First-principles data

crystal & system & functional & remark & result \\
\hline
thermal atomic layer deposition of Rh on Rh(111) using RhCl3, O2 and H2, pulsed in that order & doses: 10 Pa for 2 s then 100 Pa for 10 s then 100 Pa for 10 s, with 5 s purges & a mean-field microkinetic model on rev-vdW-DF2 (worse than guessing on published processes) & this model missed its lab check; by-products leave only because the model's crowding weakens their binding; self-limited growth; growth may be false, as a reactant would probably just condense & net GPC (Rh, 100 °C) 0.83 atoms/nm²; net GPC (Rh, 200 °C) 1.6 atoms/nm² \\
vacuum-separated Hf0.5Zr0.5O2 (100) slab containing 6 cation planes and constructed from the antipolar orthorhombic structure (space group Pbca) & (hkl) in the 10.0 × 5.2 × 5.1 Å cell setting, Hf/Zr ordered in alternate planes, in-plane ε_xx = ε_yy = +1.5%, no adsorbates & HSE06 on r2SCAN+rVV10 geometries & this method missed its lab check; the k-mesh can miss a band edge & ionization energy from the bulk VBM averaged over both surfaces 8.69 eV \\
formation of Zr(SiH2Cl)Cl3 from ZrCl4 and SiH2 via gas-phase insertion & - & PW6B95-D3(BJ)//ωB97X-D3(BJ) & the same calculation in ωB97M-V missed its lab check on transition metals' reaction enthalpies; the bond is only partly broken in the product & H(products) − H(reactants) at 298 K -139.3 kJ mol⁻¹ \\
gas-phase protolysis MoO2Cl2 + CH3CH(CH3)OH → MoO2(CH3CH(CH3)O)Cl + HCl & - & r2SCAN-D4//ωB97X-D3(BJ) & the same calculation in ωB97M-V missed its lab check on activation energies & enthalpy of activation at 298 K (singlet pathway, from separated reactants) 6.3 kJ mol⁻¹ \\
amorphous mixed oxide of indium, gallium and zinc in the atomic proportions 2:1:2 & In atom (bonded to 4 O; 3.99 Å from the defect) at interstitial H (charge -1; as H on metal; nearest metals Zn at 1.6 Å, In at 2.0 Å, Zn at 2.8 Å, Zn at 3.5 Å and Zn at 3.6 Å) & LAK on r2SCAN geometries & such values missed their lab check, which had only other elements; a learned potential made the glass; usually not the lowest form at this charge; the sign means little, as η is near 1 & ¹¹⁵In NMR quadrupolar coupling parameter C_Q 216 MHz \\
the gas-phase dissociative electron attachment e⁻ + MoO2(OH)2 → MoO2(OH) + OH⁻ & - & r2SCAN-D4//ωB97X-D3(BJ) & not checked against measurements & thermochemical threshold at 0 K 3.07 eV \\
SiN(CH3)2* + H* → HN(CH3)2* + Si* on an Si-terminated CoSi2(111) slab & - & r2SCAN+rVV10//rev-vdW-DF2 & not checked against measurements & ΔE_rxn (species adsorbed separately) 0.31 eV \\
CH3NCCH* → CH2NCCH* + H* on Al/Co-terminated CoAl(110) & - & rev-vdW-DF2 & not checked against measurements & ΔE_rxn (species adsorbed separately) -0.17 eV \\